| Compound | Space group | System | measured | Method | Remark | Result |
|---|---|---|---|---|---|---|
| VIr2Zn | P4/mmm | - | - | PET-OMAD-S (machine-learned potential) | without LO-TO splitting | highest Γ-point phonon frequency 284 cm-1 |
| h-gallium(II) telluride | - | Pd(Ga) center, on 1 of 16 sublattice sites | - | HSE06+D3(BJ) | doubtful: it includes the strain energy of another functional's geometry | substitution energy E_sub 1.3 eV |
| TiTaZnC | - | (11-20) slab, thickness: approx. 9 Å, indexing: ordered cell, substitution: Zr for outermost Ti | - | HSE12s+SOC | - | calculated band gap 0.0 eV |
| Sr2PdIn2Sn4 | I4/mmm | - | - | HSE | doubtful: it includes the strain energy of another functional's geometry | formation energy per atom -0.5 eV atom⁻¹ |
| rhombohedral antimony | R-3m | - | a = 4.307, c = 11.273 Å (A7, 299 K), density 6.7 g/cm³ (antimony, A7 (arsenic type)) | r²SCAN | - | lattice constant a 4.339 Å; c lattice constant 11.68 Å; ρ_calc 6.373 g/cm³; average distance from each atom to its closest neighbor 2.920 Å; average distance between Sb and its 3 nearest neighbours 2.920 Å |
| TiNb3C3 | R3m | (11-20) slab, thickness t = 4.6 Å | - | MACE-MPA-0 (machine-learned potential) | - | surface energy σ 2.7 J/m² |
| RhPdNiAl | F-43m | (110) surface, 6.3 Å film | - | PBEsol+SOC | - | surface energy σ 2.0 J/m² |
| β-gallium(III) nitride | - | Rh(Ga) center, on 1 of 16 sublattice sites | undoped GaN (zincblende, F-43m): band gap 3.3 eV (0 K, direct) | GGA-PBEsol | doubtful | calculated maximum gap around the Fermi energy 0.598 eV |
| CsCl-type cobalt aluminide | - | Hf(Al) center, Hf doping level: 12.5% | - | MS-PBEl | doubtful | cell spin magnetic moment 1.814 Bohr magnetons |
| UWB4 | Cmmm | Zr(U) center, on 1 of 4 sublattice sites | - | r²SCAN | doubtful | substitution energy E_sub -0.2 eV |
| AuAg3In | R3m | - | - | BEEF-vdW | - | density of states within about 0.4 eV of the Fermi energy 0.315 states/eV per atom |
| Sr3PdP4 | Immm | Ca(Sr) center (8-fold site), on 1 of 12 sublattice sites | - | HSE | - | density of states within about 0.4 eV of the Fermi energy 0.122 states/eV per atom |
| ordered Mg0.2Cd0.2Zn0.6Te | R3m | (11-20) slab, thickness t = 8.8 Å | - | HSE12s | - | ionization potential (IP) 5.9 eV |
| BiRhF6 | R-3 | Si substituting for Bi, 1 in 4 | - | r²SCAN | - | substitution energy E_sub -1.7 eV |
| Mn2Fe2Co | Fmmm | (010) slab, thickness t = 7.9 Å | - | r²SCAN | - | magnetic moment 3.1 μ_B/atom |
| ordered In0.25Ga0.75 | - | (100) slab, ~8 Å slab cut parallel to the {110} planes of the tetragonal parent structure | - | HSE | - | calculated band gap 0.0 eV |